Simulation summary

When CdBaO₂ (R-3m, No. 166) is calculated with DFT-PBEsol, the electron effective mass m* is 0.28 m_0. When CdNi₄Yb (F-43m, No. 216) (-3% biaxial strain parallel to (111), zero out-of-plane strain) is calculated with SevenNet-0 (machine-learned potential), the frequency of the lowest Γ-point optical mode (negative values denote imaginary frequencies) is 110.2 cm-1. We ran DFT (LDA) on HfLi₂RbCsSe₄ (P2, No. 3) and found that its reciprocal of the direction-averaged inverse hole effective mass is 1.048 m_0. We ran DFT (r2SCAN) on ZnIn2GeN4 (I-42m) and found that its E_f is -0.2 eV per atom. We ran hybrid DFT (HSE06) on Tl₂SiSe₃ (P-1, No. 2) (-1.6% isotropic strain within the (001) plane) (remark: without LO-TO splitting) and found that its highest optical phonon frequency at Γ is 466 cm-1. When CuC₂N₃ (Cmcm, No. 63) is calculated with HSE06+D3, the V/N is 14 Å^3/atom. We ran DFT-PBEsol on SnGaCa₂ (P4/mmm, No. 123) and found that its Debye characteristic temperature from elastic data is 233.9 K. We ran hybrid DFT (HSE06) on AlInTiY (P4mm, No. 99) (remark: not the ground state; without LO-TO splitting) and found that its highest optical phonon frequency at Γ is 252 cm-1. When B₂Al₄AsSb₅ (P3m1, No. 156) ([0001]–[1-100] shear strain: +4.5%) is calculated with hybrid DFT (HSE06), the calculated energy band gap is 0.4 eV. We ran r²SCAN+D4+SOC on Zn₃HgSeTe₃ (Amm2, No. 38) and found that its E_f is -0.5 eV per atom. We ran DFT-PBEsol on VCu₂CsS₄ (Ama2, No. 40) and found that its V/N is 23 Å^3/atom. When BiGaO3 (Pcca) (-1.2% uniaxial strain along [001]) is calculated with r²SCAN+D4 (remark: without LO-TO splitting), the highest optical phonon frequency at Γ is 746 cm-1. When wurtzite GaN (P63mc) (+1.5% shear strain between [0001] and [1-100]) is calculated with hybrid DFT (HSE06), the calculated energy band gap is 3.2 eV. Experimentally, unstrained GaN (wurtzite, P63mc) has a band gap of 3.5 eV (300 K). When Rb₆Fr₂Te₃Se (Fmm2, No. 42) is calculated with DFT-PBEsol, the incompressibility is 13 GPa. We ran DFT (r2SCAN) on NaCl-type ZnTe and found that its DOS near E_F (about ±0.2 eV) is 0.467 states/eV per atom and its Fermi-surface average of v_F is 6.143 10⁵ m/s. We ran DFT (r2SCAN) on Ti₂HfGeO₈ (Imm2, No. 44) and found that its V/N is 11 Å^3/atom.